{"compound": "cubic Mg2Ti3NiC", "space_group": "Fd-3m", "method": "GGA-PBE", "lattice constant a [Å]": 11.78}
{"compound": "tetragonal SrPd2Sb2", "space_group": "I4/mmm", "system": "at 8 gigapascals", "method": "DFT-LDA", "lattice constant a [Å]": 4.438, "lattice parameter c [Å]": 10.64, "mass density [g cm⁻³]": 8.620, "average distance from each atom to its closest neighbor [Å]": 2.739, "average Sb-site bond length (5 nearest neighbors) [Å]": 2.602, "experiment": "SrPd2Sb2 (high-temperature form, ThCr2Si2 type, I4/mmm) at ambient pressure: a = 4.588, c = 10.737 Å"}
{"compound": "monoclinic YInGa2Al2P6", "space_group": "Cm", "method": "GGA-PBEsol", "lattice constant a [Å]": 14.90, "lattice parameter b [Å]": 3.975, "lattice parameter c [Å]": 9.559, "mass density [g cm⁻³]": 3.570, "average distance from each atom to its closest neighbor [Å]": 2.396, "conventional unit cell angle β [degrees]": 106.7}
{"compound": "CoNi3Si2", "space_group": "Pmc21", "method": "r2SCAN meta-GGA", "lattice constant a [Å]": 3.648, "lattice parameter b [Å]": 7.003, "lattice parameter c [Å]": 4.969, "mass density [g cm⁻³]": 7.618, "average distance from each atom to its closest neighbor [Å]": 2.285, "smallest first-neighbour distance of cobalt [Å]": 2.303}
{"compound": "rhombohedral Bi3Sb5", "space_group": "R3m", "method": "GGA-PBEsol", "lattice constant a [Å]": 8.805, "lattice parameter c [Å]": 11.39, "mass density [g cm⁻³]": 8.047, "average distance from each atom to its closest neighbor [Å]": 2.964}
{"compound": "cubic BaSrDyNbO6", "space_group": "F-43m", "method": "GGA-PBE", "lattice constant a [Å]": 8.476, "mass density [g cm⁻³]": 6.288, "average distance from each atom to its closest neighbor [Å]": 2.224}
{"compound": "tetragonal GeSc2Se2Te2", "space_group": "I-4m2", "method": "GGA-PBEsol", "lattice constant a [Å]": 5.588, "lattice parameter c [Å]": 11.41, "mass density [g cm⁻³]": 5.365, "average distance from each atom to its closest neighbor [Å]": 2.767, "smallest first-neighbour distance of scandium [Å]": 2.728, "maximum distance from Sc to its first-shell neighbors [Å]": 2.816}
{"compound": "tetragonal ordered Hf0.5Ti0.5O2", "space_group": "I-4m2", "system": "ε_[001] = -1%, uniaxial", "method": "GGA-PBEsol", "lattice constant a [Å]": 3.890, "lattice parameter c [Å]": 9.925, "mass density [g cm⁻³]": 6.421, "average distance from each atom to its closest neighbor [Å]": 1.975, "smallest first-neighbour distance of hafnium [Å]": 2.013, "maximum distance from Hf to its first-shell neighbors [Å]": 2.125, "experiment": "unstrained Hf0.5Ti0.5O2 (Pbcn): density 7.21 g/cm³"}
{"compound": "tetragonal Bi3TiAl2O9", "space_group": "P4/mmm", "system": "at 12 gigapascals", "method": "GGA-PBEsol", "lattice constant a [Å]": 3.757, "lattice parameter c [Å]": 11.22, "mass density [g cm⁻³]": 9.149, "average distance from each atom to its closest neighbor [Å]": 2.005, "smallest first-neighbour distance of aluminum [Å]": 1.829, "maximum distance from Al to its first-shell neighbors [Å]": 1.879}
{"compound": "Nb2TiVSe8", "space_group": "C2/m", "method": "GGA-PBEsol", "lattice constant a [Å]": 11.20, "lattice parameter b [Å]": 6.825, "lattice parameter c [Å]": 6.406, "mass density [g cm⁻³]": 6.217, "average distance from each atom to its closest neighbor [Å]": 2.508, "conventional unit cell angle β [degrees]": 90.60}
{"compound": "rhombohedral Hg7ZnSe3Te5", "space_group": "R3m", "system": "under biaxial strain of +2.25% in the (0001) plane", "method": "GGA-PBEsol", "lattice constant a [Å]": 4.573, "lattice parameter c [Å]": 86.07, "mass density [g cm⁻³]": 7.491, "average distance from each atom to its closest neighbor [Å]": 2.720, "smallest first-neighbour distance of zinc [Å]": 2.633, "maximum distance from Zn to its first-shell neighbors [Å]": 2.736}
{"compound": "Mg2SiO4", "space_group": "P-3m1", "method": "GGA-PBEsol", "lattice constant a [Å]": 5.947, "lattice parameter c [Å]": 4.791, "mass density [g cm⁻³]": 3.184, "average distance from each atom to its closest neighbor [Å]": 1.774, "experiment": "Mg2SiO4 (forsterite, Pnma): density 3.21 g/cm³ (given as specific gravity)"}
{"compound": "RbSmMnS3", "space_group": "Cmcm", "method": "GGA-PBE", "lattice constant a [Å]": 4.107, "lattice parameter b [Å]": 14.88, "lattice parameter c [Å]": 10.90}
{"compound": "LiNbO3-type lithium tantalate", "system": "under biaxial strain of +2.4% in the (11-20) plane", "method": "GGA-PBEsol", "lattice constant a [Å]": 5.220, "lattice parameter c [Å]": 14.11, "mass density [g cm⁻³]": 7.197, "average distance from each atom to its closest neighbor [Å]": 1.946, "smallest first-neighbour distance of lithium [Å]": 2.054, "maximum distance from Li to its first-shell neighbors [Å]": 2.318, "experiment": "unstrained LiTaO3 (rhombohedral, R3c): a = 5.159, c = 13.76 Å; unstrained LiTaO3 (trigonal, R3c): density 7.45 g/cm³ (single crystal, 298 K)"}
{"compound": "monoclinic WMoGe2Si2", "space_group": "Cm", "system": "under biaxial strain of -1% in the (001) plane", "method": "GGA-PBEsol", "lattice constant a [Å]": 7.926, "lattice parameter b [Å]": 4.555, "lattice parameter c [Å]": 9.235, "mass density [g cm⁻³]": 9.586, "average distance from each atom to its closest neighbor [Å]": 2.601, "smallest first-neighbour distance of tungsten [Å]": 2.590}
{"compound": "TaNb3As2P2", "space_group": "Cm", "system": "+2.25% biaxial strain in the (010) plane", "method": "GGA-PBEsol", "lattice constant a [Å]": 12.20, "lattice parameter b [Å]": 3.311, "lattice parameter c [Å]": 6.907, "mass density [g cm⁻³]": 8.333, "average distance from each atom to its closest neighbor [Å]": 2.562, "smallest first-neighbour distance of niobium [Å]": 2.539}
{"compound": "tetragonal TiNbCuAl5", "space_group": "P4/mmm", "system": "under biaxial strain of +1% in the (001) plane", "method": "r2SCAN meta-GGA", "lattice constant a [Å]": 3.836, "lattice parameter c [Å]": 8.510, "mass density [g cm⁻³]": 4.499, "average distance from each atom to its closest neighbor [Å]": 2.712, "smallest first-neighbour distance of niobium [Å]": 2.712, "maximum distance from Nb to its first-shell neighbors [Å]": 2.914}
{"compound": "tetragonal BeFeNi2", "space_group": "P4/mmm", "system": "under biaxial strain of +2.25% in the (001) plane", "method": "GGA-PBE", "lattice constant a [Å]": 2.584, "lattice parameter c [Å]": 6.153, "mass density [g cm⁻³]": 7.367, "average distance from each atom to its closest neighbor [Å]": 2.329, "smallest first-neighbour distance of iron [Å]": 2.521, "maximum distance from Fe to its first-shell neighbors [Å]": 2.584}
{"compound": "trigonal ordered W0.5Mo0.5N", "space_group": "P-3m1", "system": "under biaxial strain of -1% in the (11-20) plane", "method": "GGA-PBEsol", "lattice constant a [Å]": 2.814, "lattice parameter c [Å]": 5.632, "mass density [g cm⁻³]": 13.12, "average distance from each atom to its closest neighbor [Å]": 2.152, "smallest first-neighbour distance of tungsten [Å]": 2.151, "maximum distance from W to its first-shell neighbors [Å]": 2.154}
{"compound": "trigonal Ga2AlAs3", "space_group": "P3m1", "method": "GGA-PBEsol", "lattice constant a [Å]": 4.024, "lattice parameter c [Å]": 9.846, "mass density [g cm⁻³]": 4.706, "average distance from each atom to its closest neighbor [Å]": 2.461, "smallest first-neighbour distance of gallium [Å]": 2.461, "maximum distance from Ga to its first-shell neighbors [Å]": 2.469}
{"compound": "hexagonal ordered MnSe0.5Te0.5", "space_group": "P-6m2", "method": "GGA-PBE", "lattice constant a [Å]": 3.921, "lattice parameter c [Å]": 6.339, "mass density [g cm⁻³]": 6.225, "average distance from each atom to its closest neighbor [Å]": 2.733, "smallest first-neighbour distance of manganese [Å]": 2.701, "maximum distance from Mn to its first-shell neighbors [Å]": 2.946}
{"compound": "hexagonal LuSc2Mn3O9", "space_group": "P63cm", "method": "PBE+U", "lattice constant a [Å]": 5.964, "lattice parameter c [Å]": 11.36}
{"compound": "D019 Fe3Sn", "space_group": "P63/mmc", "system": "(0001)-layered antiferromagnetic order", "method": "GGA-PBE", "lattice constant a [Å]": 5.347, "lattice parameter c [Å]": 4.452, "mass density [g cm⁻³]": 8.623, "average distance from each atom to its closest neighbor [Å]": 2.513, "experiment": "Fe3Sn (Ni3Sn type, P63/mmc): a = 5.46 Å (high-temperature phase)"}
{"compound": "trigonal LaYSc2O6", "space_group": "P3m1", "method": "GGA-PBE", "lattice constant a [Å]": 3.628, "lattice parameter c [Å]": 11.73, "mass density [g cm⁻³]": 5.141, "average distance from each atom to its closest neighbor [Å]": 2.181}
{"compound": "rhombohedral ordered Ta0.4Nb0.6N", "space_group": "R-3m", "method": "GGA-PBE", "lattice constant a [Å]": 3.128, "lattice parameter c [Å]": 38.25, "mass density [g cm⁻³]": 10.92, "average distance from each atom to its closest neighbor [Å]": 2.200, "smallest first-neighbour distance of niobium [Å]": 2.219, "maximum distance from Nb to its first-shell neighbors [Å]": 2.240}
{"compound": "orthorhombic In3AlSb3As", "space_group": "Pmmm", "system": "ε_[100] = +0.8%, uniaxial", "method": "GGA-PBE", "lattice constant a [Å]": 4.081, "lattice parameter b [Å]": 5.887, "lattice parameter c [Å]": 8.824, "mass density [g cm⁻³]": 6.356, "average distance from each atom to its closest neighbor [Å]": 2.874, "smallest first-neighbour distance of aluminum [Å]": 2.848}
{"compound": "rutile manganese(II) fluoride", "space_group": "P42/mnm", "method": "GGA-PBE", "lattice constant a [Å]": 4.948, "lattice parameter c [Å]": 3.334, "mass density [g cm⁻³]": 3.781, "average distance from each atom to its closest neighbor [Å]": 2.125, "experiment": "a = 4.87, c = 3.31 Å (tetragonal), density 3.98 g/cm³ (given as specific gravity)"}
{"compound": "Li2SrTaNbO7", "space_group": "I4mm", "system": "-1% uniaxial strain along [001]", "method": "GGA-PBEsol", "lattice constant a [Å]": 3.953, "lattice parameter c [Å]": 17.90, "mass density [g cm⁻³]": 5.786, "average distance from each atom to its closest neighbor [Å]": 2.026, "smallest first-neighbour distance of lithium [Å]": 2.044, "maximum distance from Li to its first-shell neighbors [Å]": 2.047}
{"compound": "tetragonal BTO", "space_group": "P4mm", "system": "under biaxial strain of -0.75% in the (001) plane", "method": "GGA-PBE", "lattice constant a [Å]": 3.966, "lattice parameter c [Å]": 4.291, "mass density [g cm⁻³]": 5.736, "average distance from each atom to its closest neighbor [Å]": 2.085, "smallest first-neighbour distance of titanium [Å]": 1.810, "maximum distance from Ti to its first-shell neighbors [Å]": 1.996, "experiment": "unstrained BaTiO3 (tetragonal, P4mm): a = 3.995, c = 4.034 Å (phase stable 278-393 K), density 6.02 g/cm³ (calculated from crystal structure)"}
{"compound": "tetragonal yttrium niobate", "space_group": "P-4m2", "method": "GGA-PBEsol", "lattice constant a [Å]": 3.555, "lattice parameter c [Å]": 5.346, "mass density [g cm⁻³]": 6.041, "average distance from each atom to its closest neighbor [Å]": 2.088, "smallest first-neighbour distance of oxygen [Å]": 2.013, "maximum distance from O to its first-shell neighbors [Å]": 2.562, "experiment": "YNbO4 (C2/c): density 5.52 g/cm³"}
{"compound": "monoclinic ordered Sn0.5Ge0.3Si0.2", "space_group": "Cm", "system": "under biaxial strain of -0.5% in the (001) plane", "method": "GGA-PBE", "lattice constant a [Å]": 14.32, "lattice parameter b [Å]": 4.336, "lattice parameter c [Å]": 10.64, "mass density [g cm⁻³]": 4.988, "average distance from each atom to its closest neighbor [Å]": 2.589, "smallest first-neighbour distance of tin [Å]": 2.627}
{"compound": "triclinic HFeO2", "space_group": "P-1", "method": "GGA-PBE", "lattice constant a [Å]": 4.857, "lattice parameter b [Å]": 4.920, "lattice parameter c [Å]": 6.258, "mass density [g cm⁻³]": 4.142, "average distance from each atom to its closest neighbor [Å]": 1.572, "experiment": "HFeO2 (goethite (α), Pnma): density 4.28 g/cm³"}